Calculated properties

α-quartz silicon dioxide (space group P3_221, #154), Hf_{Si}-Mg_{Si} pair, charge -1, spin 1/2, about C1 symmetry, nucleus: Mg with 4 O at 1.83 to 2.03 Å, part of the defect, 2.03 Å from the atom with the most spin / DD-PBE0 on HSE06 geometries (remark: HSE06, which gave the structure, may spread the hole too far) / e²qQ/h for ²⁵Mg: -22.5 MHz / site spin magnetisation (Voronoi-cell integration): -0.006 electrons
Ta (tantalum metal) (space group Im-3m, #229), He bound to a monovacancy / r2SCAN+rVV10 on rescaled r2SCAN geometries (remark: not checked against measurements) / log₁₀ cv for 50% He trapping at 100 °C (cv in vacancies per host atom): -20.5 / log₁₀ cv for 50% He trapping at 400 °C (cv in vacancies per host atom): -11.4 / log₁₀ cv for 50% He trapping at 800 °C (cv in vacancies per host atom): -7.1
the reactant complex of the gas-phase ligand exchange SiH2I2 + Al(N(CH3)2)3 → SiHI2N(CH3)2 + AlH(N(CH3)2)2, singlet / ωB97M-V//ωB97X-D3(BJ) (remark: not checked against measurements) / enthalpy change from the free reactants at 298 K: -46.1 kJ mol⁻¹
amorphous InGaZnO4 with 6.9 OH per nm², W atom (in C8H19N2OW; bonded to 2 N and O, and to 2 O of the surface) of the adsorbed product of the step O-W(NtBu)2(NMe2)* + H2O → O-W(NtBu)2(OH)* + HNMe2 (earlier: W(NtBu)2(NMe2)2 binds at O-H and loses NMe2 as HNMe2), coverage 0.86 per nm² / r2SCAN+rVV10 (remark: one small patch, and a learned potential made the glass; the surface is metastable, as it has a lower form; the product may have lower forms) / distance from W to its nearest bonded N neighbour: 1.75 Å / largest bond length d(W–N): 1.90 Å / length of the W–O bond: 1.99 Å / d_min(W_ads–O_surf): 1.86 Å / distance from W to the farthest surface O atom bonded to it: 2.12 Å / height relative to the topmost heavy atom of the surface before adsorption: 0.2 Å
H transfer from adsorbed CH3OH to adsorbed acac, giving Hacac* + CH3O*, on Ir(100), Hacac: acetylacetone (enol), acac: acetylacetonate / optB88-vdW//rev-vdW-DF2 (remark: the same calculation in rev-vdW-DF2 missed its lab check; close to its periodic image, so may depend on the cell's size) / activation energy Ea (reference: reactants adsorbed separately): 0.47 eV
α-Al2O3(0001) bearing 15.3 bridging OH per nm² (hydroxylated), reaction O-H* + SnCl4 → O-SnCl3* + HCl (first ligand exchange), cell area 1.37 nm² / rev-vdW-DF2//r2SCAN+rVV10 (remark: r2SCAN+rVV10 missed its lab check on barriers) / barrier height ΔE‡ referenced to the adsorbed reactant state: 0.69 eV / transition-state energy relative to the separated reactants: -0.58 eV / reverse barrier height measured from the adsorbed product state: 0.31 eV / overall kinetic barrier (largest E_later − E_earlier over all pairs of states, counting desorption): 0.81 eV
clean monoclinic HfO2(001) slab, surface Hf atom (bonded to 4 O, and to C of the adsorbate; 0.8 Å below the adsorbate-free surface's top heavy atom) beside reacted AlEt3 (split into C4H10Al (on Hf and O) and C2H5 (on Hf)), at a coverage of 0.95/nm² / r2SCAN on r2SCAN+rVV10 geometries (remark: the surface is metastable, as it has a lower form; other products may be lower) / net Bader charge of the hafnium atom in the ground state: 2.49 e / Hf Bader charge (core-hole state, incl. hole charge): 2.58 e
amorphous In-Ga oxide (In:Ga = 3:1), In atom (bonded to 6 O at 2.10 to 2.26 Å), defect-free, quenched sample 7 / r2SCAN with semicore states (remark: such values missed their lab check, which had only other elements; a learned potential made the glass; the sign means little, as η is near 1) / ¹¹⁵In quadrupolar coupling constant C_Q: -89 MHz